{"compound": "α-Al2O3", "space_group": "R-3c", "system": "interstitial Cu, charge 0, spin 1/2, about C1 symmetry, nucleus: O with 3 Al at 1.80 to 1.89 Å and 1 Cu at 2.03 Å, 2.45 Å from the atom with the most spin", "method": "DD-PBE0 on HSE06 geometries", "remark": "this charge is never the stable one", "isotropic ¹⁷O HFCC [MHz]": -198, "anisotropic ¹⁷O hyperfine coupling constant b (A∥ = a + 2b) [MHz]": -19.1, "local spin population from Voronoi analysis [electrons]": 0.129}
{"compound": "monoclinic HfO2", "space_group": "P21/c", "system": "W on Hf's site, charge +1, spin 1/2, about C1 symmetry, nucleus: O with 1 W at 2.08 Å and 3 Hf at 2.19 to 2.31 Å, 2.08 Å from the atom with the most spin, mean of 2 alike", "method": "DD-PBE0 on HSE06 geometries", "isotropic ¹⁷O HFCC [MHz]": 0.24, "anisotropic ¹⁷O hyperfine coupling constant b (A∥ = a + 2b) [MHz]": -5.75, "¹⁷O quadrupole coupling constant [MHz]": -2.76, "local spin population from Voronoi analysis [electrons]": 0.039}
{"compound": "quartz (silica)", "space_group": "P3_221", "system": "copper-nitrogen pair (Cu_i–N_O), charge -1, spin 1/2, about C1 symmetry, nucleus: O with 2 Si at 1.61 to 1.62 Å, 3.11 Å from the atom with the most spin", "method": "HSE06", "remark": "this charge is never the stable one", "isotropic ¹⁷O HFCC [MHz]": -8.07, "anisotropic ¹⁷O hyperfine coupling constant b (A∥ = a + 2b) [MHz]": -0.97, "¹⁷O quadrupole coupling constant [MHz]": -5.67, "η": 0.12, "local spin population from Voronoi analysis [electrons]": 0.011, "N_s↑ − N_s↓ in the atom's PAW sphere [electrons]": 0.001}
{"compound": "beta-Ga2O3", "space_group": "C2/m", "system": "Si on Ga's site next to interstitial O, charge 0, spin 1/2, on the Ga site with 4 O at a mean 1.84 Å, about C1 symmetry, nucleus: O with 3 Ga at 1.84 to 1.93 Å, 2.18 Å from the atom with the most spin", "method": "HSE06", "remark": "this charge is never the stable one", "isotropic ¹⁷O HFCC [MHz]": -36.4, "anisotropic ¹⁷O hyperfine coupling constant b (A∥ = a + 2b) [MHz]": -19.7, "¹⁷O quadrupole coupling constant [MHz]": 4.87, "η": 0.26, "local spin population from Voronoi analysis [electrons]": 0.107, "N_s↑ − N_s↓ in the atom's PAW sphere [electrons]": 0.005}